At the r²SCAN level, Fe4Ca4O11 (Pm) shows a formation enthalpy of -2.32 eV/atom.
At the G0W0@r2SCAN level, ZnSe shows a lowest direct Eg^QP (G0W0 from r2SCAN) of 2.83 eV and an energy difference between the lowest direct and fundamental quasiparticle gaps (G₀W₀, r²SCAN starting point) of 0.00 eV. When ZnSe (F-43m) is measured, the band gap is 2.7 eV (p-type).
According to r2SCAN+U, FeNi3Na4O8 (R-3m) has a volume per atom of 10.1 Å³/atom.
According to r2SCAN+rVV10, FeCaK2O4 (I-4) has a formation enthalpy of -2.02 eV/atom.
At the r²SCAN level, Ti3AuN (Pm-3m) shows a maximum atomic magnetic moment μ_max of 0.25 μB, a magnetization of 0.20 T, an absolute spin polarisation at the Fermi level of 64 % and a min(E_non-FM) − EFM of 8 meV per magnetic atom.
According to r2SCAN+rVV10, ZrScTlS6 (C2/m) has a formation energy ΔEcp relative to the most competing phases of 30 meV atom⁻¹.
At the r2SCAN+rVV10 level, PtK2F4 (P4/mmm) shows a calculated band gap of 2.11 eV.
At the r2SCAN+U level, double perovskite PtCoLa2O6 shows a magnetic moment of 0.00 μB per atom.